First-principles data

a (100)-oriented Sr7Nb2O12 surface [P2/c] was studied in r2SCAN meta-GGA, where its ionization energy equals 4.16 eV.
Within r2SCAN meta-GGA, the (100) surface of Zr3TeO8 [P21/c] is found to have an ionization energy of 6.20 eV.
The (010) surface of AlSeI [Pnma] was studied in r2SCAN+rVV10, where its ionization energy equals 5.85 eV.
The (001) surface of ZnAlReO3N [P-4m2] was studied in r2SCAN meta-GGA, where its ionization energy equals 4.12 eV.
a (001)-oriented Ba4As2Te surface [Pnma] was studied in r2SCAN+rVV10, where its ionization energy equals 2.19 eV.
The (110) surface of BeWO4 [Pm-3n] was studied in r2SCAN meta-GGA, where its ionization energy equals 8.03 eV.
a (010)-oriented NaNi2GaO6 surface [Pmm2] (no spin) was studied in r2SCAN+U+rVV10, where its ionization energy equals 6.57 eV.
The (010) surface of InAlCl4 [P21/c] was studied in r2SCAN meta-GGA, where its ionization energy equals 7.32 eV.
Within r2SCAN meta-GGA, a (100)-oriented melilite-type Y2Be2SiO7 surface is found to have an ionization energy of 5.99 eV.
The (010) face of tungsten trioxide (WO3) [Pnma] was studied in r2SCAN meta-GGA, where its ionization energy equals 9.01 eV.
Within r2SCAN meta-GGA, the (100) surface of K2PdSi5S12 [P4/nbm] is found to have an ionization energy of 5.00 eV.
Within r2SCAN meta-GGA, a (010)-oriented BaTiN2 surface [Cmce] is found to have an ionization energy of 2.00 eV.